First-principles data

C₁₀H₁₂Cl₂AgN₄O₂ in P1̄, no. 2 / r2SCAN+D3(BJ) (remark: doubtful: a missing or small moment may come from starting with too little spin, or none) / electronic DOS in a window of about ±0.4 eV centered on the Fermi energy: 0.088 states/eV per atom